Within HLE16, MgSiF6 (R-3) is found to have an electron band mass of 0.75 m_0.
Y4AsBi3 (Cmmm, No. 65) was studied in PET-MAD-S 1.6 (machine-learned potential), where its mean atomic volume equals 29.7 Å³ per atom.
Within MACE-MPA-0 (machine-learned potential), Zr2Ga (I4/mcm) (remark: without LO-TO splitting) is found to have a top zone-centre optical mode of 161 cm⁻¹.
Within MACE-MPA-0 (machine-learned potential), cobalt phosphoselenide (Pmn21, No. 31) is found to have a mean atomic volume of 15.0 Å³ per atom.
Au2TiAl (P4/mmm) was studied in r²SCAN, where its magnetization M equals 0.28 Bohr magnetons per atom.
Within MS1, WRh (P4/nmm) is found to have an average DOS within approximately ±0.2 eV of the Fermi level of 0.811 states/eV per atom.
BaRh (P63/mmc) was studied in GGA-PBEsol, where its stiffness matrix element C13 equals 36.89 GPa, its stiffness matrix element C33 equals 152.5 GPa, its stiffness matrix element C44 equals 9.61 GPa, its Hill-averaged Poisson ratio equals 0.360, its speed of sound (longitudinal, polycrystalline) equals 3.273 km/s and its isotropic aggregate V_S equals 1.532 km/s.
Mg2Pd3In (R-3m, No. 166) was studied in HSEsol, where its mean atomic volume equals 17.8 Å³ per atom.
Within r²SCAN, CuHf2P3 (P-4m2, No. 115) (remark: without LO-TO splitting) is found to have a top zone-centre optical mode of 324 cm⁻¹.
Within GGA-PBEsol, Ba2LiO2Br (R-3m) is found to have a stiffness matrix element C33 of 72.54 GPa, a stiffness matrix element C44 of 11.46 GPa, a Hill-averaged Poisson ratio of 0.357, a speed of sound (longitudinal, polycrystalline) of 3.834 km/s, an isotropic aggregate V_S of 1.807 km/s and a Debye temperature derived from elastic moduli of 207.2 K.
Within GGA-PBEsol, Cs2AlGaF8 (I4/mmm, No. 139) is found to have a m_h* (harmonic average over directions) of 2.236 m_0, a Hill shear modulus of 30.35 GPa, a VRH-averaged elastic modulus E of 76.90 GPa, a highest zone-center phonon frequency of the computed cell of 665.4 cm⁻¹, a Hill-averaged Poisson ratio of 0.267 and a speed of sound (longitudinal, polycrystalline) of 4.570 km/s.
Within rVV10, W2SnSe4STe (Cm, No. 8) is found to have a formation enthalpy of -0.25 eV per atom.
LiTaSe3 (R3c) was studied in HISS+SOC, where its mean atomic volume equals 21.8 Å³ per atom.
Within GGA-PBEsol, Ba2SrO3 (Immm) (+3% uniaxial strain along [010]) is found to have a lowest zone-centre optic mode frequency (negative when imaginary) of -88.45 cm⁻¹, an average high-frequency dielectric constant of 4.167 and an isotropically averaged refractive index n(λ → ∞) of 2.041.
Within r²SCAN, Ta3Nb5Pt2 (Amm2) (+3.6% shear strain between [010] and [100]) is found to have a lowest zone-centre optic mode frequency (negative when imaginary) of 50.51 cm⁻¹.
SnGeSeTe (Pmc21, No. 26) was studied in optB88-vdW, where its formation enthalpy equals -0.25 eV per atom.